{"formula": "dissociative attachment of a free electron to WO2F2 (gas phase, products WOF2⁻ and O)", "xc": "CCSD(T)//ωB97X-D3(BJ)", "remark": "not checked against measurements", "thermochemical threshold Eth(0 K) [eV]": 5.51}
{"formula": "the gas-phase ion-pair formation e⁻ + FeCp(OH) → Fe(OH)⁺ + Cp⁻ + e⁻", "xc": "r²SCAN-D4//ωB97X-D3(BJ)", "remark": "not checked against measurements", "thermochemical threshold Eth(0 K) [eV]": 9.55}
{"formula": "gas-phase dissociative ionization e⁻ + Ru(allyl)(cod) → Ru(cod) + allyl⁺ + 2 e⁻", "case": "cod: 1,5-cyclooctadiene", "xc": "B2GP-PLYP-D3(BJ)//ωB97X-D3(BJ)", "remark": "not checked against measurements", "thermochemical threshold Eth(0 K) [eV]": 10.74}
{"formula": "gas-phase dissociative electron attachment e⁻ + SbH2(vinyl) → SbH(vinyl) + H⁻", "xc": "PBE0-D3(BJ)//ωB97X-D3(BJ)", "remark": "not checked against measurements", "thermochemical threshold Eth(0 K) [eV]": 2.04}
{"formula": "gas-phase ion-pair formation e⁻ + InMe(NiPr2) → InMe⁻ + NiPr2⁺ (rearranged) + e⁻", "xc": "ωB97M-V//ωB97X-D3(BJ)", "remark": "not checked against measurements", "thermochemical threshold Eth(0 K) [eV]": 6.03}
{"formula": "ion-pair production in the gas phase (e + Mn(CO)3 → CO⁺ + Mn(CO)2⁻ + e)", "xc": "PBE0-D3(BJ)//ωB97X-D3(BJ)", "remark": "not checked against measurements; a ground state's spin is unsure", "thermochemical threshold Eth(0 K) [eV]": 14.22}
{"formula": "CF2CO + F⁺ + 2e⁻ channel in the electron ionization of gas-phase CF3CO", "case": "parent molecule: trifluoroacetyl radical", "xc": "ωB97M-V//ωB97X-D3(BJ)", "remark": "not checked against measurements", "thermochemical threshold Eth(0 K) [eV]": 21.26}
{"formula": "gas-phase dissociative ionization e⁻ + GaH(OMe) → Ga(OMe) + H⁺ + 2 e⁻", "xc": "CCSD(T)//ωB97X-D3(BJ)", "remark": "not checked against measurements", "thermochemical threshold Eth(0 K) [eV]": 14.62}
{"formula": "the gas-phase dissociative electron attachment e⁻ + GeF2 → GeF + F⁻", "xc": "ωB97M-V//ωB97X-D3(BJ)", "remark": "not checked against measurements", "thermochemical threshold Eth(0 K) [eV]": 2.30}
{"formula": "the gas-phase dissociative electron attachment e⁻ + PH2(CF3) → PH2⁻ + CF3", "xc": "PBE0-D3(BJ)//ωB97X-D3(BJ)", "remark": "not checked against measurements", "thermochemical threshold Eth(0 K) [eV]": 1.78}
{"formula": "gas-phase negative ion formation via e⁻ + OAc → CH3CO + O⁻", "case": "parent molecule: the neutral radical of the acetato ligand", "xc": "PBE0-D3(BJ)//ωB97X-D3(BJ)", "remark": "not checked against measurements", "thermochemical threshold Eth(0 K) [eV]": 3.13}
{"formula": "gas-phase dissociative ionization e⁻ + WCp2H2 → WCpH2 + Cp⁺ + 2 e⁻", "xc": "ωB97M-V//ωB97X-D3(BJ)", "remark": "not checked against measurements; a ground state's spin is unsure", "thermochemical threshold Eth(0 K) [eV]": 13.69}
{"formula": "NH2⁻ + GeCl3 fragmentation channel in DEA to gaseous GeCl3(NH2)", "xc": "CCSD(T)//ωB97X-D3(BJ)", "remark": "not checked against measurements", "thermochemical threshold Eth(0 K) [eV]": 2.93}
{"formula": "gas-phase ion-pair dissociation e⁻ + SnF3(NH2) → SnF2(NH2)⁺ + F⁻ + e⁻", "xc": "PBE0-D3(BJ)//ωB97X-D3(BJ)", "remark": "not checked against measurements; a structure keeps a stray imaginary mode", "thermochemical threshold Eth(0 K) [eV]": 10.07}
{"formula": "gas-phase dissociative ionization e⁻ + TaCl2(OMe) → TaCl2⁺ + OCH3 + 2 e⁻", "xc": "r²SCAN-D4//ωB97X-D3(BJ)", "remark": "not checked against measurements", "thermochemical threshold Eth(0 K) [eV]": 12.62}
{"formula": "gas-phase dissociative electron attachment e⁻ + SnMe3(iPr) → SnMe2(iPr) + CH3⁻", "xc": "PBE0-D3(BJ)//ωB97X-D3(BJ)", "remark": "not checked against measurements", "thermochemical threshold Eth(0 K) [eV]": 2.95}
{"formula": "dissociative ionization of gas-phase ReCl3 by electron impact to give ReCl2⁺ + Cl + 2e⁻", "xc": "PBE0-D3(BJ)//ωB97X-D3(BJ)", "remark": "not checked against measurements", "thermochemical threshold Eth(0 K) [eV]": 12.15}
{"formula": "the gas-phase dissociative ionization e⁻ + CHClI2 → CHClI⁺ + I + 2 e⁻", "xc": "CCSD(T)//ωB97X-D3(BJ)", "thermochemical threshold Eth(0 K) [eV]": 9.84}
{"formula": "gas-phase dissociative electron attachment e⁻ + SiH2=NH → SiH2⁻ + NH", "case": "parent molecule: silanimine", "xc": "CCSD(T)//ωB97X-D3(BJ)", "remark": "not checked against measurements", "thermochemical threshold Eth(0 K) [eV]": 3.56}
{"formula": "gas-phase dissociative ionization e⁻ + GaMe(OH2) → Ga(OH2)⁺ + CH3 + 2 e⁻", "xc": "B2GP-PLYP-D3(BJ)//ωB97X-D3(BJ)", "remark": "not checked against measurements", "thermochemical threshold Eth(0 K) [eV]": 7.72}
{"formula": "dipolar dissociation (DD) of an isolated GeCl3(NiPr2) molecule by electron impact to give GeCl3⁻ and isomerized NiPr2⁺", "xc": "B2GP-PLYP-D3(BJ)//ωB97X-D3(BJ)", "remark": "not checked against measurements", "thermochemical threshold Eth(0 K) [eV]": 4.39}
{"formula": "the gas-phase dissociative ionization e⁻ + CH2SH → HSCH + H⁺ + 2 e⁻", "case": "parent molecule: sulfanylmethyl radical", "xc": "CCSD(T)//ωB97X-D3(BJ)", "remark": "not checked against measurements", "thermochemical threshold Eth(0 K) [eV]": 17.30}
{"formula": "gas-phase dissociative ionization e⁻ + NiF(dmamp) → Ni(dmamp) + F⁺ + 2 e⁻", "case": "dmamp: 1-dimethylamino-2-methyl-2-propoxo", "xc": "ωB97M-V//ωB97X-D3(BJ)", "remark": "not checked against measurements", "thermochemical threshold Eth(0 K) [eV]": 22.72}
{"formula": "SiBrI2 + H⁺ + 2e⁻ channel in the electron ionization of gas-phase SiHBrI2", "xc": "r²SCAN-D4//ωB97X-D3(BJ)", "remark": "not checked against measurements", "thermochemical threshold Eth(0 K) [eV]": 16.98}
{"formula": "electron-impact polar dissociation of Ga(O2CH) gas to O2CH⁻ + Ga⁺", "xc": "PBE0-D3(BJ)//ωB97X-D3(BJ)", "remark": "not checked against measurements", "thermochemical threshold Eth(0 K) [eV]": 7.32}
{"formula": "gas-phase dissociative ionization e⁻ + Ti(iPr)Cl3 → Ti(iPr)Cl2 + Cl⁺ + 2 e⁻", "xc": "r²SCAN-D4//ωB97X-D3(BJ)", "remark": "not checked against measurements", "thermochemical threshold Eth(0 K) [eV]": 17.54}
{"formula": "the gas-phase ion-pair formation e⁻ + ZrCl4(NH3) → ZrCl3(NH3)⁺ + Cl⁻ + e⁻", "xc": "PBE0-D3(BJ)//ωB97X-D3(BJ)", "remark": "not checked against measurements", "thermochemical threshold Eth(0 K) [eV]": 7.40}
{"formula": "gas-phase DEA channel CF3CF=CH2 + e⁻ → CF3CFCH⁻ + H", "case": "parent molecule: 2,3,3,3-tetrafluoropropene", "xc": "CCSD(T)//ωB97X-D3(BJ)", "remark": "not checked against measurements", "thermochemical threshold Eth(0 K) [eV]": 2.65}
{"formula": "the gas-phase dissociative ionization e⁻ + GeFCl → GeF⁺ + Cl + 2 e⁻", "xc": "B2GP-PLYP-D3(BJ)//ωB97X-D3(BJ)", "remark": "not checked against measurements", "thermochemical threshold Eth(0 K) [eV]": 11.66}
{"formula": "gas-phase dissociative electron attachment e⁻ + Ir(NMe2) → Ir⁻ + NMe2", "xc": "ωB97M-V//ωB97X-D3(BJ)", "remark": "not checked against measurements", "thermochemical threshold Eth(0 K) [eV]": 1.34}
{"formula": "the gas-phase dissociative electron attachment e⁻ + GaF3(PMe3) → GaF3⁻ + PMe3", "xc": "B2GP-PLYP-D3(BJ)//ωB97X-D3(BJ)", "remark": "not checked against measurements", "thermochemical threshold Eth(0 K) [eV]": -0.05}
{"formula": "gas-phase ion-pair formation e⁻ + ZnMe(hfac) → Zn(hfac)⁻ + CH3⁺ + e⁻", "case": "hfac: hexafluoroacetylacetonato", "xc": "PBE0-D3(BJ)//ωB97X-D3(BJ)", "remark": "not checked against measurements", "thermochemical threshold Eth(0 K) [eV]": 10.74}